Simulation summary

Compound & Symmetry & System & Theory & Result \\
\hline
Pb2TiSnO6 & #25 & +0.5% (001) biaxial strain & DFT-PBE & longest distance from Sn to its first shell of neighbours 2.208 Å; strain normal to the (001) plane -0.910 % \\
SnSi3CGe3 & #8 & +1.5% strain applied along the [010] axis & DFT-PBE & longest distance from Sn to its first shell of neighbours 2.260 Å; mean transverse strain -0.295 % \\